DFT results

Ni2RhSc4 (space group #166), neutral scandium monovacancy (11-fold site), 28-atom cell by r2SCAN+rVV10 -> near-Fermi-level density of states (DOS, window half-width ≈ 0.4 eV) 0.617 states/eV per atom
YMnAu4, (110) film, about 8 Å thick, with Cu for the outermost Au by r2SCAN meta-GGA -> maximum site-projected spin moment 4.379 Bohr magnetons
TaHf4VC6 (space group #1), neutral carbon monovacancy (next to 4 Hf and 2 V), 36-atom cell by r2SCAN+SOC -> near-Fermi-level density of states (DOS, window half-width ≈ 0.4 eV) 0.260 states/eV per atom
Fe2Co5Ge (space group Pbam), Sb substituting for Ge, 1 in 4 by DFT-LDA (remark: doubtful: it includes the strain energy of another functional's geometry) -> substitutional energy 1.12 eV
In5Rh2Ba (space group #71), (010)-oriented surface, 19.5 Å film by HSE06 hybrid DFT -> computed band gap 0.00 eV
Zn2Pd3CuCa (space group #42) by r2SCAN meta-GGA -> formation energy -0.47 eV per atom
ordered PbS0.5Se0.5 (space group #141), (110)-oriented surface, 8.5 Å film by DFT (PBEsol) -> ionisation energy 4.67 eV
Al3Co (space group #194), (0001)-oriented surface, 3.7 Å film by r2SCAN+rVV10 -> surface energy per unit area 1.97 J/m^2
ordered In0.2Ga0.8P (space group #119), (100)-oriented surface, 5.9 Å film by DFT (PBEsol) -> electron affinity (EA) 5.03 eV
PtRh2Mg (space group #123), rhodium-site palladium, 1 in 16 by HSE06 hybrid DFT -> near-Fermi-level density of states (DOS, window half-width ≈ 0.4 eV) 0.481 states/eV per atom
ordered LaAs0.8Sb0.2 (space group #12) by DFT (PBEsol) -> density ρ 6.287 g/cm^3, average distance from each atom to its closest neighbor 3.052 Å, a-axis length 14.49 Å, b 4.362 Å, unit-cell edge length c 10.72 Å, conventional unit cell angle β 119.6 deg
CaPd6Bi (space group P4/mmm), Sr substituting for Ca, 1 in 4 by DFT (PBEsol) -> substitutional energy 0.69 eV
ordered SrSi0.5Ge0.5S3 (space group #225) by HSE06 hybrid DFT -> atomic volume 20.8 Å3/atom
V2S3 (space group #167) by HISS -> computed band gap 0.00 eV
Hg2Rh (space group #123), mercury-site magnesium, 1 in 16 by r2SCAN+SOC (remark: doubtful: it includes the strain energy of another functional's geometry) -> substitutional energy -0.69 eV
GaInPbO4 (space group #74) by HSE06 hybrid DFT -> computed band gap 2.58 eV
In2Al (space group C2/c), (001) surface, 13.3 Å film by r2SCAN meta-GGA -> work function 4.01 eV
CdZnS2 (space group Pmn21), (110) surface, 10.2 Å film by r2SCAN+rVV10+SOC -> electron affinity (EA) 3.99 eV
Al2GaCa2 (space group #12), (010)-oriented surface, 4.5 Å film by HSE03 -> computed band gap 0.00 eV
AuTa4C2As (space group #187), arsenic-site silicon, 1 in 4 by rev-vdW-DF2 (remark: doubtful: it includes the strain energy of another functional's geometry) -> substitutional energy 0.26 eV
Pt10Na3Si5 (space group #155) by r2SCAN meta-GGA -> a-axis length 10.18 Å, unit-cell edge length c 10.18 Å
GaFe2Si (space group #123), iron-site cobalt, 1 in 16 by r2SCAN meta-GGA (remark: doubtful) -> near-Fermi-level density of states (DOS, window half-width ≈ 0.4 eV) 0.711 states/eV per atom, spin polarisation in the vicinity of the Fermi level -2.70 %, total spin moment per cell 0.208 Bohr magnetons, maximum site-projected spin moment 0.828 Bohr magnetons
AmOCl (space group P4/nmm), (100) surface, 3.9 Å film by r2SCAN meta-GGA -> electron affinity (EA) 4.60 eV
Cu2RhBa (space group #160), (11-20)-oriented surface, 4.3 Å film by HSE06 hybrid DFT (remark: doubtful: it includes the strain energy of another functional's geometry) -> surface energy per unit area 0.87 J/m^2